Task: estimate the RPBE result for a phosphorus-on-selenium substitution paired with a nitrogen-on-selenium substitution in 2H-WSe₂ (2H, lattice fixed at experiment, q = 0, C1).
Answer: interatomic distance d_N–W from the defect N, averaged over 3 adjacent W atoms 2.009 Å and interatomic distance d_P–W from the defect P, averaged over 3 adjacent W atoms 2.428 Å